* orthorhombic Ag2CaBaSeTeF2 (Imm2): HSE12 (remark: doubtful: it includes the strain energy of another functional's geometry) energy of mixing ΔE_mix (reference states: Ba2Ag2SeTeF2 and Ca2Ag2SeTeF2, both in space group P4mm) 11.69 meV per atom